* Pd(acac)2 on clean Cu(111), coverage 0.67 per nm², intact: rev-vdW-DF2 min. d(Pd–Cu), adsorbate Pd to surface Cu 3.06 angstrom